{"compound": "low quartz (SiO2)", "system": "pair made of a N-on-O substitution and a B-on-Si substitution (N_O–B_Si), charge 0, spin 1, about C1 symmetry, nucleus: O with 1 B at 1.42 Å and 1 Si at 1.60 Å, 2.43 Å from the atom with the most spin", "method": "r2SCAN on HSE06 geometries", "remark": "the ground state is unsure; HSE06, which gave the structure, may spread the hole too far", "quadrupole coupling eQVzz/h of ¹⁷O [MHz]": -5.80, "net spin on the atom (in its Voronoi cell) [electrons]": 0.039}
{"compound": "gas-phase reaction Ru(C6H6)(chd) → Ru(chd) + C6H6", "system": "chd: 1,3-cyclohexadiene", "method": "CCSD(T)//PBE0-D3(BJ)", "remark": "not checked against measurements", "reaction enthalpy at 298 K [kJ/mol]": 331.3}